Computed values

## Cd₄BeMgSe₂Te₄ in C2
optB88-vdW results
calculated band gap: 0.94 eV

## Au2ZnSiS4 in I-4
GW (G₀W₀@r2SCAN) results
calculated band gap: 1.51 eV

## GaIn₂NSb₂ in P4̄m2
DFT-HSE06 results
calculated band gap: 0.00 eV

## Ga₂TiMg in P4/mmm, +1.6% [001] uniaxial strain
DFT-HSE06 results
calculated band gap: 0.00 eV